Computed values

* CaMg6MnO8 (P4/mmm): HSE06 largest sphere-integrated Mn moment magnitude 4.21 μ_B
* Ti3Pt2In3 (P-62m): r2SCAN modulus of rigidity (G) 60.7 GPa, E-modulus 158 GPa, Poisson's coefficient ν 0.30, ρ 10.1 g/cm³, bulk modulus (K) 134 GPa, universal elastic anisotropy index 0.08